Computed values

Compound & Space group & System & Functional & Remark & Result \\
\hline
AlN & - & $\mathrm{Ni_{Al}}$ & r2SCAN with HSE06 band edges & - & transition level above valence band (+2/+1) 0.10 eV; transition level below conduction band (+2/+1) 5.50 eV; transition level above valence band (+1/0) 0.78 eV; transition level below conduction band (+1/0) 4.82 eV; transition level above valence band (0/-1) 2.68 eV; transition level below conduction band (0/-1) 2.92 eV \\
Ba$_{2}$Ge$_{2}$Te$_{5}$(100) & Pna2$_{1}$, no. 33 & top layer Te, then Ge and Te, from the bulk band edges & hybrid DFT (HSE06) & - & electron affinity 3.89 eV \\
Sn0.619Hf0.381O2 & P42/mnm & random alloy & DFT (r2SCAN) & - & mixing energy 14.6 meV/atom; interaction parameter 0.185 eV per shared site; density 7.81 g/cm³; volume above Vegard's law 0.2 % \\
Ta$_{2}$Sb$_{2}$S$_{7}$ & Imm2, no. 44 & $\mathrm{H_{i}}$ & hybrid DFT (HSE06) & further charges may be stable & transition level above valence band (+1/-1) 0.62 eV; transition level below conduction band (+1/-1) 0.03 eV \\
Ge & - & $\mathrm{Bi_{Ge}}$-$\mathrm{C_{Ge}}$ & DFT (r2SCAN) & - & lowest energy found relative to the nearest pair (charge +1, 4.01 Å apart) 0.00 eV; lowest energy found relative to the nearest pair (charge +1, 4.71 Å apart) 0.10 eV; lowest energy found relative to the nearest pair (charge +1, 5.68 Å apart) 0.07 eV \\
chalcopyrite CuGaSe$_{2}$ & I-42d, no. 122 & copper interstitial migration, ion charge: 1, path: the easiest that leads in all three directions & r2SCAN on a learned potential's paths & - & migration barrier in all three directions 0.24 eV \\
h-BN & P6$_{3}$/mmc, no. 194 & $\mathrm{Al_{B}}$-$\mathrm{B_{N}}$ & hybrid DFT (HSE06) & Al_B–B_N(+3) may not be converged & transition level above valence band (+3/+2) 0.63 eV; transition level below conduction band (+3/+2) 4.92 eV \\
AgBSe$_{2}$ & I-42d, no. 122 & $\mathrm{V_{B}}$, under the most favorable growth conditions for the defect & r2SCAN with HSE06 band edges & - & formation energy with Fermi level in mid gap -0.51 eV \\